DFT results

Within r2SCAN with semicore states, a Ga atom (bonded to 5 O at 1.86 to 2.23 Å) in amorphous Ga-Zn oxide (Ga:Zn = 1:1) (defect-free, quenched sample 4) (remark: such values missed their lab check; a learned potential made the glass) is found to have a ⁷¹Ga C_Q of -17.8 MHz.
An O atom (bonded to 2 In and 2 Zn at 1.93 to 2.23 Å) (the higher in coupling of 2 such) in amorphous indium-zinc oxide (1:2 In:Zn) (defect-free, quenched sample 7) was studied in LAK on r2SCAN geometries (remark: such values missed their lab check; a learned potential made the glass; the sign means little, as η is near 1), where its ¹⁷O QCC (C_Q) equals 2.96 MHz.
A Ga atom (with a share of the trapped electrons; neighbours O at 1.83, 1.98 and 2.03 Å; nearest metal In at 2.71 Å; 1.55 Å from the defect) at an O vacancy (charge 0; the missing O was bonded to 1 In and 2 Ga; nearest metals In at 1.2 Å, Ga at 1.6 Å, Ga at 3.2 Å, Ga at 3.3 Å and Ga at 3.4 Å) in amorphous 1:4:1 indium-gallium-zinc oxide was studied in r2SCAN ΔSCF (remark: not checked against measurements; a learned potential made the glass; includes a lasting rearrangement of the glass), where its Ga 2p chemical shift in binding energy, referenced to the average of all Ga sites in the defect-free film equals -0.46 eV.
The (Va_{Hf} + Va_{O}) complex in monoclinic hafnia (space group P21/c) (on the O site with 3 Hf neighbours at a mean 2.08 Å, net spin 0 μB at charge 0 and 1 μB at charge -1, in a metastable form at charge 0) was studied in DFT-HSE06 (remark: one charge is never the lowest (negative U); the carrier changes its orbital on the way; one vibration describes it poorly; from an extrapolated curve; such barriers missed their lab check, and real ones can be far lower), where its ΔEb for electron capture, q = 0 (classical, from potential energy curves along the configuration coordinate) equals 0.01 eV and its Marcus-theory energy barrier to electron capture, initial charge 0 equals 0.01 eV.
Ti diffusion along the coincidence interface of Ru(0001) with Al-terminated α-Al2O3(0001) (matched at 3:1 surface cells, rotated by 30°, Al2O3 strained by -1.6% and -1.6%) was studied in DFT-r2SCAN (remark: this method missed its lab check; an idealized interface; the cell's two interfaces act on each other across the thin layer), where its E_seg relative to the most stable bulk Ru site (negative = bound) equals -1.36 eV.
An In atom (neighbours O at 2.06, 2.18 and 2.18 Å; nearest metal Ga at 2.97 Å; 3.76 Å from the defect) with the most spin in its sphere at an O vacancy holding one H (charge 0; as H on metal; the missing O was bonded to 1 In, 1 Ga and 1 Zn; nearest metals In at 2.1 Å, Zn at 2.1 Å, Ga at 3.0 Å, Ga at 3.5 Å and Zn at 3.7 Å) in amorphous InGaZnO4 with a low mass density of 4.75 g cm⁻³ was studied in HSE06 on r2SCAN geometries (remark: not checked against measurements; a learned potential made the glass; this method's Ga and In couplings were 30 to 70% too small in two measured radicals; the isotropic part lacks core polarization; this form is never the stable one in HSE06), where its isotropic ¹¹⁵In HFCC equals 7314 MHz, its principal ¹¹⁵In hyperfine coupling constant of least magnitude equals 7204 MHz, its second-strongest principal hyperfine coupling to the indium-115 nucleus equals 7213 MHz and its largest-magnitude principal value of the ¹¹⁵In hyperfine tensor equals 7527 MHz.
Within TASK on r2SCAN geometries, the Ia-3 phase of In2O3 with bismuth incorporated at 3.12% of its indium sites (9.5×10²⁰ dopants per cm³) (periodic array of neutral dopants, site beside 6 O, at the undoped r2SCAN lattice, site symmetry -3, no spin-orbit coupling) (remark: not checked against measurements; another form is close in energy, and other methods may prefer it; the conduction band edge is ill-defined) is found to have a doping-induced shift of the lowest level of the split conduction band edge of -1.746 eV, a spectral weight of the lowest level formed by splitting of the conduction band edge Ec of 22 %, a change in energy on doping of the second-lowest level arising from the conduction band edge splitting of 0.319 eV and a spectral weight of the second-lowest CBM-derived level of 77 %.
W_{Mg} in magnesium zinc selenide MgZn3Se4 (space group P-43m) (an ordered alloy) was studied in r2SCAN with HSE06 band edges (remark: such peaks were too low in GaN), where its photoluminescence peak energy for radiative recombination of a valence-band hole with the defect in charge state +1 equals 1.10 eV.